compound, space group, case, theory, remark, result, experiment
cubic spinel zinc germanate, Fd-3m, -, HSE06, -, theoretical band gap 3.37 eV, "Zn2GeO4 (willemite, R-3): band gap 4.6 eV"
ZnCs4As2, R-3m, "neutral Zn vacancy (V_Zn), 28 atoms per supercell, pure elements as reference", PET-OMat-S (machine-learned potential), -, defect formation energy 1.59 eV, -
MoWGe2, P-6m2, -, optB88-vdW, doubtful: it includes the strain energy of another functional's geometry, ΔEf 0.23 eV/atom, -
Sr2O5I, C2, -, MACE-MPA-0 (machine-learned potential), -, volume 18.7 Å3/atom, -
CuGeAsSe, R3m, -, BEEF-vdW, doubtful: it includes the strain energy of another functional's geometry, ΔEf -0.13 eV/atom, -
PtVS4, C2/m, "neutral S vacancy (Vac_S) (next to 2 Pt and 1 V), supercell size: 36 atoms", rVV10, -, DOS within ~0.4 eV of EF 0.397 states/eV per atom; spin polarisation near the Fermi level 45.08 %; total spin magnetic moment of the cell 6.203 Bohr magnetons; highest spin magnetic moment among all atomic sites 1.222 Bohr magnetons, -
CrAg2O2 (10-10), P-3m1, 5.0 Å thick layer, r2SCAN, -, average nearest-neighbor distance 2.019 Å; z_max − z_min of the slab's atomic positions 4.177 Å; shortest interatomic contact 1.872 Å, -
RuBa2LiO6 (110), Fm-3m, 11.3 Å thick layer, PBEsol, doubtful, specific surface energy 0.67 J/m², -
LaSF, P63/mmc, -, PBEsol, -, unit-cell edge length a 4.131 Å; c 7.667 Å, -
BiLaO3, P21/c, -, MACE-MPA-0 (machine-learned potential), -, wavenumber of the lowest-lying optical phonon at the Brillouin zone centre (negative if imaginary) 44.98 cm^-1, -
SnTi4Te8 (001), F-43m, 5.6 Å thick layer, HSEsol, doubtful: this k-mesh is coarse for a metal, ionization potential (IP) 5.17 eV, -
MnBiSe3 (010), P21/m, 3.6 Å thick layer, PBEsol, doubtful, DOS within ~0.2 eV of EF 0.428 states/eV per atom; spin polarisation near the Fermi level 15.99 %, -
Hf3N2O3, Cmc21, "neutral N vacancy (V_N) (3-fold site), supercell size: 32 atoms", HSE06, -, theoretical maximum gap around the Fermi energy 1.702 eV; theoretical E_LUMO − E_HOMO 0.724 eV; total spin magnetic moment of the cell 1 Bohr magnetons; highest spin magnetic moment among all atomic sites 0.080 Bohr magnetons, -
LiUN2, I41/amd, -, PBEsol+SOC, -, DOS within ~0.2 eV of EF 0.901 states/eV per atom; highest spin magnetic moment among all atomic sites 0.771 Bohr magnetons; maximum on-site orbital magnetic moment (absolute value) 1.195 Bohr magnetons, -
Y2GeMoO8, I-4, "In substituting for Ge, 1 in 4", PBEsol, -, total spin magnetic moment of the cell 1 Bohr magnetons; highest spin magnetic moment among all atomic sites 0.115 Bohr magnetons, -
Fe2B, I4/mcm, "Mo substituting for Fe, 1 in 16", PBEsol, -, unit-cell edge length a 5.016 Å; c 4.195 Å; average nearest-neighbor distance at the 15-coordinate dopant site 2.506 Å; volume change per atom 2.198 %, -